Simulation summary

We ran r²SCAN on Mg substituting for Al at the Σ5 (310)[001] symmetric tilt grain boundary in CsCl-type RhAl (substituting for Al 1.9 Å from the boundary plane, one solute atom per 0.84 nm²) (remark: not checked against measurements) and found that its ΔE_seg from a substitutional site in bulk RhAl (negative = attractive) is 0.18 eV.